Computed values

Pb₃BrF₅ (space group P2₁/m, No. 11) by PBE → magnetic moment per atom 0.00 Bohr magnetons per atom
RbPO₃ (rubidium metaphosphate) (space group Cmcm, No. 63) by r2SCAN → magnetic moment per atom 0.00 Bohr magnetons per atom
Rb4HgCl6 (space group Im-3m) by r2SCAN+rVV10 → magnetic moment per atom 0.00 Bohr magnetons per atom
lanthanum tin selenide (La₃SnSe₃) (space group C2, No. 5) by r2SCAN+rVV10 → magnetic moment per atom 0.00 Bohr magnetons per atom
iron cobalt silicide (Fe₅Co₇Si₈) (space group P2/m, No. 10) by r2SCAN → magnetic moment per atom 0.75 Bohr magnetons per atom
AlScBC (space group P3̄m1, No. 164) by r2SCAN → magnetic moment per atom 0.00 Bohr magnetons per atom
CdAl2Te4 (space group I-42m) by r2SCAN+rVV10 → magnetic moment per atom 0.00 Bohr magnetons per atom
barium copper iron sulfide (Ba₂CuFeS₄) (space group P1̄, No. 2) by r2SCAN → magnetic moment per atom 0.03 Bohr magnetons per atom
cesium lead zinc fluoride (Cs₂PbZnF₆) (space group Fm3̄m, No. 225) by r2SCAN+rVV10 → magnetic moment per atom 0.00 Bohr magnetons per atom
ordered Mg₀.₈₇₅Zn₀.₁₂₅ (space group Im3̄m, No. 229) by r2SCAN → magnetic moment per atom 0.00 Bohr magnetons per atom
europium thorium arsenide (EuTh₂As₂) (space group R3̄m, No. 166) by r2SCAN (remark: the magnetic order is undecided) → magnetic moment per atom 0.00 Bohr magnetons per atom
MoF₃ (molybdenum trifluoride) (space group Pm3̄m, No. 221) by HSE06 → magnetic moment per atom 0.00 Bohr magnetons per atom
gallium selenide (Ga₂Se₅) (space group I4/m, No. 87) by PBE → magnetic moment per atom 0.00 Bohr magnetons per atom
LaSeBr (space group Pbca, No. 61) by r2SCAN+rVV10 → magnetic moment per atom 0.00 Bohr magnetons per atom
Mn₂Ni₂Zn intermetallic (space group Imm2, No. 44) by r2SCAN → magnetic moment per atom 1.83 Bohr magnetons per atom
manganese lead antimonide (Mn₄PbSb₃) (space group P6₃/mmc, No. 194) by r2SCAN → magnetic moment per atom 1.85 Bohr magnetons per atom